Formula & Space group & Functional & Result \\
\hline
CrAl₄ & I4/m & r2SCAN & C16 5.7 GPa \\
YNi₂Rh₃ & P6/mmm & r2SCAN & 4d orbital population per Y atom (occupied states) 2.0; occupied Y 4d band center relative to the Fermi level -2.51 eV; 3d orbital population per Ni atom (occupied states) 8.8; occupied Ni 3d band center relative to the Fermi level -1.78 eV; 4d orbital population per Rh atom (occupied states) 8.3; occupied Rh 4d band center relative to the Fermi level -2.79 eV \\
C₇H₇N₅O₂S & P-1 & r2SCAN+rVV10 & minimum H–N interatomic distance 1.01 Å; minimum C–H interatomic distance 1.08 Å; N–N nearest-neighbor distance 1.12 Å; minimum C–N interatomic distance 1.32 Å; C–C nearest-neighbor distance 1.39 Å; minimum O–S interatomic distance 1.44 Å \\
Pt₃CuGa & C2/c & r2SCAN & C44 76.8 GPa; C55 47.1 GPa; C66 83.1 GPa; C15 39.4 GPa; C25 -34.0 GPa; C35 25.1 GPa \\